Computed values

HfO2 in Pca21, N on O's site next to Sc on Hf's site, in its lowest form at each charge | HSE06 hybrid DFT (remark: the supercell may bias an open shell's anisotropy; not checked against measurements) | change in formation energy at a hydrostatic volume change of -1.5% (charge +3, Fermi level at the valence band top): 144 meV | change in formation energy at a hydrostatic volume change of +1.5% (charge +3, Fermi level at the valence band top): -163 meV | change in formation energy at -2% biaxial strain in the (001) plane (charge +3, Fermi level at the valence band top): 306 meV | change in formation energy at +2% biaxial strain in the (001) plane (charge +3, Fermi level at the valence band top): -342 meV | change in formation energy at -1% strain under uniaxial stress along [100] (charge +3, Fermi level at the valence band top): 68 meV | change in formation energy at +1% strain under uniaxial stress along [100] (charge +3, Fermi level at the valence band top): -72 meV
rutile GeO2 in P42/mnm, Cd on Ge's site, in its lowest form at each charge | HSE06 hybrid DFT (remark: the supercell may bias an open shell's anisotropy; not checked against measurements) | change in formation energy at a hydrostatic volume change of -1.5% (charge 0): 233 meV | change in formation energy at a hydrostatic volume change of +1.5% (charge 0): -225 meV | change in formation energy at -2% biaxial strain in the (001) plane (charge 0): 322 meV | change in formation energy at +2% biaxial strain in the (001) plane (charge 0): -252 meV | change in formation energy at -1% strain under uniaxial stress along [100] (charge 0): 35 meV | change in formation energy at +1% strain under uniaxial stress along [100] (charge 0): -44 meV
silicon, H_i-Pt_Si complex, most stable geometry for each charge state | HSE06 hybrid DFT | change in formation energy at a hydrostatic volume change of -1.5% (charge +1, Fermi level at the valence band top): 9 meV | change in formation energy at a hydrostatic volume change of +1.5% (charge +1, Fermi level at the valence band top): -9 meV | change in formation energy at -2% biaxial strain in the (001) plane in the most favourable orientation (charge +1, Fermi level at the valence band top): -38 meV | change in formation energy at +2% biaxial strain in the (001) plane in the most favourable orientation (charge +1, Fermi level at the valence band top): -20 meV | change in formation energy at -1% strain under uniaxial stress along [110] in the most favourable orientation (charge +1, Fermi level at the valence band top): 38 meV | change in formation energy at +1% strain under uniaxial stress along [110] in the most favourable orientation (charge +1, Fermi level at the valence band top): -74 meV
beta-Ga2O3 in C2/m, Hf on Ga's site next to interstitial H, in its lowest form at each charge | HSE06 hybrid DFT (remark: not checked against measurements) | change in formation energy at a hydrostatic volume change of -1.5% (charge 0): 204 meV | change in formation energy at a hydrostatic volume change of +1.5% (charge 0): -197 meV | change in formation energy at -2% biaxial strain in the (001) plane (charge 0): 477 meV | change in formation energy at +2% biaxial strain in the (001) plane (charge 0): -454 meV | change in formation energy at -1% strain under uniaxial stress along [100] (charge 0): 67 meV | change in formation energy at +1% strain under uniaxial stress along [100] (charge 0): -61 meV
4H-silicon carbide, complex formed by the Si vacancy and a substitutional vanadium impurity at the Si site, most stable geometry for each charge state | HSE06 hybrid DFT (remark: the spin is unsure; not checked against measurements) | change in formation energy at a hydrostatic volume change of -1.5% (charge -1, Fermi level at the valence band top): 90 meV | change in formation energy at a hydrostatic volume change of +1.5% (charge -1, Fermi level at the valence band top): -102 meV | change in formation energy at -2% biaxial strain in the (001) plane (charge -1, Fermi level at the valence band top): 53 meV | change in formation energy at +2% biaxial strain in the (001) plane (charge -1, Fermi level at the valence band top): -416 meV | change in formation energy at -1% strain under uniaxial stress along [100] in the most favourable orientation (charge -1, Fermi level at the valence band top): -48 meV | change in formation energy at +1% strain under uniaxial stress along [100] in the most favourable orientation (charge -1, Fermi level at the valence band top): -124 meV
α-quartz silica in P3221, no. 154, Cu_i-Hf_Si complex, most stable geometry for each charge state | HSE06 hybrid DFT (remark: the supercell may bias an open shell's anisotropy; not checked against measurements) | change in formation energy at a hydrostatic volume change of -1.5% (charge +2, Fermi level at the valence band top): 46 meV | change in formation energy at a hydrostatic volume change of +1.5% (charge +2, Fermi level at the valence band top): -32 meV | change in formation energy at -2% biaxial strain in the (001) plane (charge +2, Fermi level at the valence band top): 186 meV | change in formation energy at +2% biaxial strain in the (001) plane (charge +2, Fermi level at the valence band top): -102 meV | change in formation energy at -1% strain under uniaxial stress along [100] in the most favourable orientation (charge +2, Fermi level at the valence band top): -24 meV | change in formation energy at +1% strain under uniaxial stress along [100] in the most favourable orientation (charge +2, Fermi level at the valence band top): -85 meV
hafnium silicate in I41/amd, no. 141, Y_Hf-Y_Hf complex, most stable geometry for each charge state | HSE06 hybrid DFT (remark: the pair may not be bound; not checked against measurements) | change in formation energy at a hydrostatic volume change of -1.5% (charge -2, Fermi level at the valence band top): 406 meV | change in formation energy at a hydrostatic volume change of +1.5% (charge -2, Fermi level at the valence band top): -407 meV | change in formation energy at -2% biaxial strain in the (001) plane (charge -2, Fermi level at the valence band top): 732 meV | change in formation energy at +2% biaxial strain in the (001) plane (charge -2, Fermi level at the valence band top): -688 meV | change in formation energy at -1% strain under uniaxial stress along [100] in the most favourable orientation (charge -2, Fermi level at the valence band top): 166 meV | change in formation energy at +1% strain under uniaxial stress along [100] in the most favourable orientation (charge -2, Fermi level at the valence band top): -169 meV
cassiterite (tin dioxide), V_Sn-Sb_Sn complex, most stable geometry for each charge state | HSE06 hybrid DFT (remark: the supercell may bias an open shell's anisotropy; not checked against measurements) | change in formation energy at a hydrostatic volume change of -1.5% (charge -2, Fermi level at the valence band top): 82 meV | change in formation energy at a hydrostatic volume change of +1.5% (charge -2, Fermi level at the valence band top): -109 meV | change in formation energy at -2% biaxial strain in the (001) plane (charge -2, Fermi level at the valence band top): 187 meV | change in formation energy at +2% biaxial strain in the (001) plane (charge -2, Fermi level at the valence band top): -303 meV | change in formation energy at -1% strain under uniaxial stress along [100] in the most favourable orientation (charge -2, Fermi level at the valence band top): 19 meV | change in formation energy at +1% strain under uniaxial stress along [100] in the most favourable orientation (charge -2, Fermi level at the valence band top): -33 meV
gallium nitride, Mg_Ga-B_Ga complex, most stable geometry for each charge state | HSE06 hybrid DFT (remark: not checked against measurements) | change in formation energy at a hydrostatic volume change of -1.5% (charge -1, Fermi level at the valence band top): -199 meV | change in formation energy at a hydrostatic volume change of +1.5% (charge -1, Fermi level at the valence band top): 187 meV | change in formation energy at -2% biaxial strain in the (001) plane (charge -1, Fermi level at the valence band top): -465 meV | change in formation energy at +2% biaxial strain in the (001) plane (charge -1, Fermi level at the valence band top): 241 meV | change in formation energy at -1% strain under uniaxial stress along [100] in the most favourable orientation (charge -1, Fermi level at the valence band top): -122 meV | change in formation energy at +1% strain under uniaxial stress along [100] in the most favourable orientation (charge -1, Fermi level at the valence band top): 17 meV
c-boron arsenide, V_B-Si_As complex, most stable geometry for each charge state | HSE06 hybrid DFT (remark: not checked against measurements) | change in formation energy at a hydrostatic volume change of -1.5% (charge -1, Fermi level at the valence band top): -54 meV | change in formation energy at a hydrostatic volume change of +1.5% (charge -1, Fermi level at the valence band top): 40 meV | change in formation energy at -2% biaxial strain in the (001) plane in the most favourable orientation (charge -1, Fermi level at the valence band top): -497 meV | change in formation energy at +2% biaxial strain in the (001) plane in the most favourable orientation (charge -1, Fermi level at the valence band top): -257 meV | change in formation energy at -1% strain under uniaxial stress along [110] in the most favourable orientation (charge -1, Fermi level at the valence band top): -176 meV | change in formation energy at +1% strain under uniaxial stress along [110] in the most favourable orientation (charge -1, Fermi level at the valence band top): -107 meV
bixbyite indium oxide in Ia-3, no. 206, Ag_In defect, most stable geometry for each charge state | HSE06 hybrid DFT (remark: the supercell may bias an open shell's anisotropy; not checked against measurements) | change in formation energy at a hydrostatic volume change of -1.5% (charge +1, Fermi level at the valence band top): -36 meV | change in formation energy at a hydrostatic volume change of +1.5% (charge +1, Fermi level at the valence band top): 33 meV | change in formation energy at -2% biaxial strain in the (001) plane in the most favourable orientation (charge +1, Fermi level at the valence band top): -55 meV | change in formation energy at +2% biaxial strain in the (001) plane in the most favourable orientation (charge +1, Fermi level at the valence band top): 5 meV | change in formation energy at -1% strain under uniaxial stress along [110] in the most favourable orientation (charge +1, Fermi level at the valence band top): -39 meV | change in formation energy at +1% strain under uniaxial stress along [110] in the most favourable orientation (charge +1, Fermi level at the valence band top): -14 meV
gallium arsenide, Si_As-Cu_Ga complex, most stable geometry for each charge state | HSE06 hybrid DFT (remark: the pair may not be bound) | change in formation energy at a hydrostatic volume change of -1.5% (charge -2, Fermi level at the valence band top): -31 meV | change in formation energy at a hydrostatic volume change of +1.5% (charge -2, Fermi level at the valence band top): 26 meV | change in formation energy at -2% biaxial strain in the (001) plane in the most favourable orientation (charge -2, Fermi level at the valence band top): -240 meV | change in formation energy at +2% biaxial strain in the (001) plane in the most favourable orientation (charge -2, Fermi level at the valence band top): -262 meV | change in formation energy at -1% strain under uniaxial stress along [110] in the most favourable orientation (charge -2, Fermi level at the valence band top): -159 meV | change in formation energy at +1% strain under uniaxial stress along [110] in the most favourable orientation (charge -2, Fermi level at the valence band top): -81 meV